Formula	Space group	Theory	Density [g/cm³]	Energy above competing phases [meV/atom]	Cohesive energy [eV/atom]	States at Fermi level [per eV per atom]
FeCo2	P-3m1	r²SCAN	8.59	22	4.81	0.81